Within PET-MAD-S 1.6 (machine-learned potential), tin on the antimony site in CdFRaSb (space group P4/nmm) (1 in 8) is found to have a substitution energy of 0.69 eV.

Within r2SCAN, boron on the sulfur site in PdS$_{4}$Zr$_{2}$ (space group I4$_{1}$/amd) (1 in 16) is found to have a substitution energy of 4.59 eV.